Crystal; System; Theory; Remark; Result
amorphous In-Ga oxide (In:Ga = 1:5); "Ga atom (bonded to 5 O; 3.78 Å from the defect) at an O vacancy (charge 0; the missing O was bonded to 1 In and 2 Ga; nearest metals In at 1.4 Å, Ga at 1.5 Å, Ga at 2.5 Å, In at 3.4 Å and Ga at 3.6 Å)"; r2SCAN; "such values missed their lab check; a learned potential made the glass; the sign means little, as η is near 1"; "⁷¹Ga quadrupolar coupling constant C_Q -5.8 MHz; η (EFG) 0.90"
4H-silicon carbide; H interstitial complexed with a Si vacancy defect (H_i–Vac_Si), ground-state structure at each charge state q; HSE06; not checked against measurements; "minimum principal component of the elastic dipole tensor for q = 0 (positive = expansive) 3.9 eV; middle principal value of the elastic dipole tensor Pij at q = 0 (positive = expands the crystal) 6.3 eV; maximum eigenvalue of the elastic dipole tensor Pij for q = 0 (positive = expansive) 7.2 eV"
first intermediate in Sn–O bond rupture by aqueous HF2⁻ attack on a Sn(OH)–OSnOH cluster representing SnO; "3 further explicit waters, etchant at 1 mol/L, a path on which the metal first binds the new group; at this point: with the bond whole and a new group other than water on the metal"; B3LYP-D4/C-PCM; -; "length of the Sn–O bond to the leaving group 2.165 angstrom; new Sn–F bond length 2.106 angstrom; angle between the newly formed bond and the leaving-group bond 88 deg"
polar orthorhombic (Pca21) Hf0.5Zr0.5O2 with Ca on 3.12% of the cation sites and Ta on 6.25% of the cation sites; stress-free, one quasi-random Zr15Hf14Ta2CaO64 cell, lowest unconstrained path found for polarization reversal in 32 formula units; HSE06 on r²SCAN+rVV10 geometries; not checked against measurements; activation barrier for ferroelectric switching 61.8 meV per formula unit
Sn segregated to the coincidence interface between W(001) and TiN(001); minimum-energy interstitial site, 1 solute atom/0.80 nm², supercell matching 8:9 surface cells, rotation θ = 45°, ε(TiN) = -0.2%, -0.2%; r2SCAN; "not checked against measurements; an idealized interface, with no sites tried inside the TiN"; E_seg vs. substitutional solute in bulk W (E_seg < 0: segregation favored) -1.23 eV
SiH3 on Co/Si-terminated CoSi(100) + 3.2 Me-amd/nm² precoverage; 1.56 nm² cell, Me-amd: N,N'-dimethylacetamidinate; rev-vdW-DF2; "this method missed its lab check on clean surfaces; the layer has a lower arrangement that the search missed"; formation energy ΔEf with respect to gaseous SiH4 and H2 -0.78 eV
Ni at the coincidence boundary between Cu (111) and Ti (0001); substituting on the most compressed Cu site, solute coverage 1 atom/0.66 nm², coincidence of 4:3 surface cells, twist angle 30°, in-plane strain in Ti of -0.6% and -0.6%; r2SCAN; "not checked against measurements; an idealized interface, with no sites tried inside the Ti"; E_seg vs. substitutional solute in bulk Cu (E_seg < 0: segregation favored) 0.01 eV
saddle point for acidic hydrolysis of the Al-As bond in Al(OH)2(H2O)-AsH2, a cluster model of AlAs, by H3O⁺ in water; "3 further explicit waters, etchant at 1 mol/L, hydrolysis; at this point: Al-As breaks and H transfer"; B3LYP-D4/C-PCM; -; "length of the Al–As bond to the leaving group 3.245 angstrom; modulus of the imaginary frequency ωi 132 cm⁻¹"